Calculated properties

When the (10-11) surface of MgB in R-3m (ending in half a plane of Mg over Mg) is calculated with r2SCAN, the E_vac − EF is 3.42 eV.
We ran r2SCAN on the (100) facet of Fe3MnSi8 in #123 (MnFe3 termination above 8 Si) and found that its E_vac − EF is 4.16 eV.
We ran r2SCAN on the (110) surface of Fe3Ir in P4/mmm (ending in half a plane of Fe over FeIr) and found that its E_vac − EF is 4.04 eV.
We ran r2SCAN on the (0001) facet of IrRhMg4Ge2 in #187 (Mg termination above RhGe) and found that its E_vac − EF is 2.74 eV.
We ran r2SCAN on the (101) facet of AuSrSi3 in #107 (a half-occupied layer of Sr termination above Si) and found that its E_vac − EF is 2.65 eV.
When the (11-21) facet of InIrHo in #189 (IrIn termination above Ho) is calculated with r2SCAN, the E_vac − EF is 3.97 eV.
When the (111) facet of AlMnRh2 in #225 (Mn termination above Rh) is calculated with r2SCAN, the E_vac − EF is 3.94 eV.
We ran r2SCAN on the (011) surface of NbFeGe in Amm2 (ending in NbFeGe over Fe) and found that its E_vac − EF is 4.43 eV.
We ran r2SCAN on the (001) surface of Tb2BiO2 in I4/mmm (ending in Tb over 2 O) and found that its E_vac − EF is 3.97 eV.
When the (110) facet of ZnIrCoNb in #216 (ZnIrCoNb termination above ZnIrCoNb) is calculated with r2SCAN, the E_vac − EF is 4.62 eV.
When the (100) facet of InPd6Mn in #123 (MnPd2In termination above 4 Pd) is calculated with r2SCAN, the E_vac − EF is 4.53 eV.
When the (100) surface of RhAs3 in Im-3 (ending in half a plane of As over As and Rh) is calculated with r2SCAN, the E_vac − EF is 5.13 eV.
When the (100) surface of Pd3Ga7 in Im-3m (ending in Pd4Ga4 over PdGa4) is calculated with r2SCAN, the E_vac − EF is 4.36 eV.
We ran r2SCAN on the (001) facet of Mn5Si in #65 (3 Mn termination above Mn2Si) and found that its E_vac − EF is 4.52 eV.
When the (111) surface of Li23Sr6 in Fm-3m (ending in 3 Sr over 3 Li) is calculated with r2SCAN, the E_vac − EF is 2.66 eV.
When the (010) facet of SnAg3 in #44 (AgSn termination above Ag) is calculated with r2SCAN, the E_vac − EF is 4.28 eV.
We ran r2SCAN on the (010) surface of Mg3TaRh4 in Pmmm (ending in Mg2Rh2 over MgTaRh2) and found that its E_vac − EF is 4.04 eV.
When the (100) facet of In12ScY3 in #123 (8 In termination above Y3ScIn4) is calculated with r2SCAN, the E_vac − EF is 4.23 eV.
We ran r2SCAN on the (101) facet of Co2LaAs2 in #139 (a half-occupied layer of La termination above Co) and found that its E_vac − EF is 2.95 eV.
When the (001) facet of Al4NiCe in #63 (Al termination above Al and CeNiAl) is calculated with r2SCAN, the E_vac − EF is 4.24 eV.
When the (10-10) facet of Ga3Fe2Ti3 in #189 (TiGa termination above Ga) is calculated with r2SCAN, the E_vac − EF is 4.04 eV.
When the (001) surface of Sc3Te4 in C2/m (ending in Sc over Te) is calculated with r2SCAN+rVV10, the E_vac − EF is 3.37 eV.
When the (110) surface of Ta4Rh5 in I4/mmm (ending in 3 Rh over 2 Ta) is calculated with r2SCAN, the E_vac − EF is 4.44 eV.
We ran r2SCAN on the (23-52) surface of Ag7ZnF12 in R-3 (ending in F (out of Ag3ZnF4) over F, F, Ag2F2, Ag3ZnF3 (out of Ag3ZnF4) and Ag2F2) and found that its E_vac − EF is 6.38 eV.